Simulation summary

hexagonal SnGe (P63mc, #186) / PET-OMat-S (machine-learned potential) (remark: without LO-TO splitting) / top zone-centre optical mode: 220 cm-1
trigonal SrAl2TiO6 (P-3m1, #164) / PBE / formation energy from the elements: -2.76 eV/atom